## Li(NH3)I (space group No. 36)
optB86b-vdW results
magnetic moment: 0.00 μB per atom

## ordered MgTe0.5S0.5 (space group No. 55)
PBE results
magnetic moment: 0.00 μB per atom

## LaOBr (space group R-3m)
r2SCAN+rVV10 results
magnetic moment: 0.00 μB per atom

## Li2Rh3 intermetallic (space group No. 62)
r2SCAN+rVV10 results
remark: the magnetic order is undecided
magnetic moment: 0.36 μB per atom

## KAl(CO3)2 (space group No. 148)
r2SCAN+rVV10 results
magnetic moment: 0.00 μB per atom

## Pd2Cu3Zn2 intermetallic (space group No. 166)
r²SCAN results
magnetic moment: 0.00 μB per atom

## K3AsS4 (potassium thioarsenate) (space group No. 62)
r2SCAN+rVV10 results
magnetic moment: 0.00 μB per atom

## Li3Mn4Ni5Ge4 (space group P-43m)
r²SCAN results
magnetic moment: 1.05 μB per atom